DFT-LDA gives a bilayer of GaSe-type GaInS2 (S-In-Ga-S from the bottom) on GaSe-type GaInS2 (S-Ga-In-S from the bottom) in AbbA BccB stacking (sites lettered from the bottom, anions in capitals) (remark: not checked against measurements) a valence band edge Ev relative to the vacuum above the top surface of -5.978 eV and a CB edge position vs. top vacuum level of -4.429 eV.

DD-r2SCAN predicts that a vacancy of O in wurtzite BeO (P63mc) (net spin 0 μB at charge -2 and 1 μB at charge -3) (remark: a lower electronic state was found; one charge is never the lowest (negative U); such values missed their lab check) has a vertical emission energy for recombination of a conduction band electron with the defect in charge state -2 of 0.14 eV, a vertical photoionisation energy for electron release from charge state -3 of 3.98 eV, a photon energy of vertical emission on hole capture at charge -3, if radiative of 7.73 eV and a vertical optical transition energy for hole ionization at q = -2 of 11.57 eV.

HSE gives O_i point defect near the interface of a-Al₂O₃ on a-InGa₃Zn₂O₈ (3.6 Å into the amorphous Al2O3 from interface 1, bonded to 1 Al + 1 O at charge +1, bonded to 4 Al at charge -2) (remark: one site in one model) a net spin magnetic moment in charge state 0 of 0.00 μ_B, a minimum bond length at the O atom (O–O bond), charge state 0 of 1.446 Å and a partial charge of the oxygen atom from intrinsic atomic orbitals, charge state 0 of -0.43 e.

binary-encounter-Bethe (BEB) theory on G0W0 levels//ωB97X-D3(BJ) gives gaseous CuCp(C2H4) (name: (cyclopentadienyl)(ethylene)copper) (remark: not checked against measurements) a total electron-impact ionization cross section at 8 eV of 0.114 Å², a total electron-impact ionization cross section at 10 eV of 0.788 Å², a total electron-impact ionization cross section at 12 eV of 1.70 Å², a total electron-impact ionization cross section at 15 eV of 3.78 Å², a total electron-impact ionization cross section at 20 eV of 7.84 Å² and a total electron-impact ionization cross section at 30 eV of 14.1 Å².